Au2Mg3 in R-3m; r2SCAN meta-GGA; calculated E<sub>gap</sub> 0.00 eV
C<sub>2</sub>Cl<sub>2</sub>FNS in P2<sub>1</sub>2<sub>1</sub>2<sub>1</sub>, orthorhombic, (001)-plane biaxial strain: +2.4%; HSE06+D3; calculated E<sub>gap</sub> 5.24 eV
Al<sub>3</sub>BAs<sub>3</sub>Sb in Amm2, orthorhombic, uniaxial ε_[001] = -3%, ε<sub>⊥</sub> = 0; DFT (PBEsol); calculated E<sub>gap</sub> 0.67 eV
C<sub>22</sub>H<sub>32</sub>S<sub>4</sub> in P-1, triclinic; DD-PBE0; calculated E<sub>gap</sub> 3.95 eV